DFT results

r2SCAN+rVV10 shifted to the HSE06 gap gives CsH2I [Pmmn] an absorption threshold for vertical transitions at α = 1 μm⁻¹ of 5.47 eV, a calculated offset of the absorption onset above the band gap of 0.09 eV, an absorption threshold for vertical transitions at α = 10 μm⁻¹ of 5.81 eV, an α_direct at λ = 589 nm of 0.00 per μm and an ideal PCE at 0.5 μm absorber thickness (direct transitions only) of 0.0 %. r2SCAN+rVV10 gives K3Te2Tl [Ibam] a mean Bader basin volume V_Bader of K of 24.6 Å³, a mean Bader basin volume V_Bader of Tl of 35.8 Å³ and a mean Bader basin volume V_Bader of Te of 62.2 Å³. DFT-r2SCAN gives Ni3SrZn9 [C2/m] (remark: metallic, and in good metals electrons carry most of the heat) a K/μ of 2.77, a longitudinal sound velocity of 4.40 km/s, a transverse speed of sound of 2.17 km/s, a Debye sound velocity vD of 2.44 km/s, a TD of 297 K and a κL,min of 0.81 W/m-K. DFT-r2SCAN gives RuRh4Pd [P4/mmm] a ruthenium 4d occupation number per atom of 7.1, a centroid of the occupied Ru 4d PDOS (EF = 0) of -3.14 eV, a rhodium 4d occupation number per atom of 8.1, a centroid of the occupied Rh 4d PDOS (EF = 0) of -3.03 eV, a palladium 4d occupation number per atom of 9.2 and a centroid of the occupied Pd 4d PDOS (EF = 0) of -3.23 eV. DFT-HSE06 predicts that F9Mn2Tl3V [P-3m1] has a calculated energy gap of 2.2 eV. DFT-r2SCAN predicts that Ca2Ir2Mn [C2/c] has a Ca 3d contribution to N(EF) in states per eV per Ca atom of 0.22, a Mn 3d contribution to N(EF) in states per eV per Mn atom of 0.40 and an Ir 5d contribution to N(EF) in states per eV per Ir atom of 1.02. DFT-r2SCAN predicts that NNb3Si [Cmcm] has a cell volume per atom of 14 A^3/atom. DFT-r2SCAN gives Pt9RhV2 [P4/mmm] a C11 of 358 GPa, a C12 of 204 GPa, a C13 of 199 GPa, a C33 of 362 GPa, a C44 of 124 GPa and a C66 of 139 GPa. DFT-HSE06 gives Br2CuILi2 [Cmc21] a calculated energy gap of 4.1 eV. DFT-r2SCAN gives Ga3Sn3Y2 [Pmmm] a mean Bader basin volume V_Bader of Y of 16.3 Å³, a mean Bader basin volume V_Bader of Ga of 22.0 Å³ and a mean Bader basin volume V_Bader of Sn of 27.4 Å³. DFT-r2SCAN gives Ru2Sn3Ti3 [P-62m] a worst-axis resistivity scaling figure of merit ρ0 × λ of 33.3 ×10⁻¹⁶ Ω m². DFT-HSE06 gives AgAlAs2K2 [Ibam] a calculated minimum direct band gap of 1.49 eV and a calculated band gap in the presence of spin-orbit coupling of 1.46 eV.